Simulation summary

With r2SCAN, we obtain for the Fe4Ge4Tm3 (011) surface (Immm) (top layer Tm, then Fe) a tensile surface stress averaged over directions of 0.9 N/m.

Calculations on a neutral vacancy on the manganese sublattice (V_{Mn}) in Ge6Mn6Y (P6/mmm) (Mn-rich conditions) with r2SCAN yield a unrelaxed formation energy of 1.67 eV and a change of net moment of 0.2 μB.

Calculations on Cs2BeF4 (P21/c) with r2SCAN yield a nearest neighbours (Be–F) of 1.55 Å and a nearest neighbours (Cs–F) of 2.92 Å.

With r2SCAN, we obtain for O migration by the vacancy mechanism in Al2O3 (θ-phase, charge +2) (remark: not checked against measurements) a migration barrier (one hop, over the second shortest distance, 2.57 Å) of 1.92 eV.

With HSE06, we obtain for a vacancy on the gallium sublattice (V_{Ga}) in Ga6O14Sr5 (P21/c) (atomic position 4e: 0.39, 0.06, 0.21) a transition level above valence band (-1/-3) of 2.55 eV and a transition level below conduction band (-1/-3) of 2.22 eV.

Calculations on BeCdSe2 (Pna21) with r2SCAN with HSE06 band edges yield a p type limit above valence band of -0.38 eV and a n type limit below conduction band of 0.22 eV.

With r2SCAN with HSE06 band edges, we obtain for a vacancy on the titanium sublattice (V_{Ti}) in Mg6O8Ti (Fm-3m) (remark: further charges may be stable) a unpaired electrons (charge -2) of 2, a unpaired electrons (charge -3) of 1 and a unpaired electrons (charge -4) of 0.00.

Calculations on the hcp Au (0001) surface (top layer Au, then Au) with r2SCAN yield an outer atoms move out from slab middle (Au) of 0.00 Å.